DFT results

* Ca segregant at the coincidence interface between Cu(111) and β-Si₃N₄(0001), one solute atom per 0.50 nm², matched at 9:1 surface cells, rotated by 0°, Si3N4 strained by -0.3% and -0.3%: r²SCAN (remark: not checked against measurements; an idealized interface, with no sites tried inside the Si3N4; the conductor would break within itself first; the fracture surfaces are metastable; includes a transfer of charge that parted faces wouldn't have) free-surface segregation energy from a substitutional site in bulk Cu (negative if bound) (solute on the Si3N4 fracture surface) -4.44 eV
* Cr at the coincidence interface of Cu(111) with Si-terminated 3C-SiC(111), one solute atom per 0.72 nm², matched at 13:9 surface cells, rotated by 13.9°, SiC strained by -1.4% and -1.4%: r²SCAN (remark: not checked against measurements; an idealized interface, with no sites tried inside the SiC; the conductor would break within itself first) free-surface segregation energy from a substitutional site in bulk Cu (negative if bound) (solute on the Cu fracture surface) -0.10 eV